[LAK on r2SCAN geometries] non-crystalline InGaZnO4 formed by cooling at 3 kelvin per picosecond, Ga atom (bonded to 5 O at 1.87 to 2.13 Å) (the lower in coupling of 2 such), quenched, defect-free, sample ID 3 (remark: such values missed their lab check; a learned potential made the glass): ⁷¹Ga C_Q = -15.8 MHz